hybrid DFT (HSE06) predicts that a (11-20)-oriented surface of NaZrS2 in R-3m (7.2-Å-thick slab) (remark: doubtful: it includes the strain energy of another functional's geometry) has a surface formation energy of 0.76 J/m².
hybrid DFT (HSE06) gives a (110)-oriented surface of BaYIn2 in P4/mmm (13.8-Å-thick slab) (remark: doubtful: it includes the strain energy of another functional's geometry) a surface formation energy of 0.65 J/m².
DFT (r2SCAN) gives a (110)-oriented surface of Hf5Zn3 in P4/mmm (4.5-Å-thick slab) a surface formation energy of 1.99 J/m².
DFT (r2SCAN) gives the (110) surface of CdSnBi2 in I-42d (4.7 Å film) a surface formation energy of 0.31 J/m².
MEAM (force field) predicts that a (001)-oriented surface of MnNi2 in I41/amd (16.2-Å-thick slab) has a surface formation energy of 1.79 J/m².
HISS predicts that a (100)-oriented surface of MnCo5Ga2 in I4/mmm (10.0-Å-thick slab) (remark: doubtful: it includes the strain energy of another functional's geometry) has a surface formation energy of 1.22 J/m².
MACE-MPA-0 (machine-learned potential) predicts that a (001)-oriented surface of CaMgAuAl in C2/m (7.6-Å-thick slab) has a surface formation energy of 0.82 J/m².
PET-MAD-S 1.6 (machine-learned potential) gives a (11-20)-oriented surface of LuTlPo2 in R-3m (13.2-Å-thick slab) a surface formation energy of 0.48 J/m².